Calculated properties

Q: What does r²SCAN+rVV10 give for SiH2Cl2/Ge(100)-p(2×2), clean surface with buckled dimers (not dissociated, surface concentration 0.78E14 cm-2) (remark: at best metastable, as a reacted form is lower in r2SCAN+rVV10)?
A: The shortest nonbonded Cl···Ge distance between adsorbate Cl and surface Ge is 2.98 angstrom, the largest Δd(Si-Cl) on adsorption is 0.030 angstrom and the largest Δd(Si-H) on adsorption is -0.003 angstrom.